{"formula": "Cu(100) (clean surface)", "case": "ordered monolayer of the phosphonic acid C11H25O3P (R-PO(OH)2 → RPO3H* + ½ H2, R = undecyl), areal density 4.51 nm⁻², 2-molecule supercell", "xc": "optB88-vdW on rev-vdW-DF2 geometries", "remark": "this kind of calculation missed its lab check; such changes were mostly too negative; noisy by about 0.05 eV", "work function change upon coating [eV]": -0.83}
{"formula": "hydroxylated (0001) surface of α-Al₂O₃ with a bridging OH coverage of 15.3 per nm²", "case": "ordered monolayer of the aminosilane C15H35NSi (O-H* + R-SiMe2(NMe2) → O-SiMe2R* + HNMe2, R = undecyl), areal density 2.56 nm⁻², 2-molecule supercell", "xc": "rev-vdW-DF2", "remark": "this kind of calculation missed its lab check; such changes were mostly too negative", "work function shift ΔΦ on coating (vacuum-level step, excluding band bending) [eV]": 0.26}
{"formula": "Mo(110) (clean surface)", "case": "ordered monolayer of the amine C12H27N (R-NH2 → RNH2*, R = dodecyl), areal density 4.77 nm⁻², 1-molecule supercell", "xc": "optB88-vdW on rev-vdW-DF2 geometries", "remark": "this kind of calculation missed its lab check; such changes were mostly too negative; noisy by about 0.05 eV", "work function change upon coating [eV]": -2.70}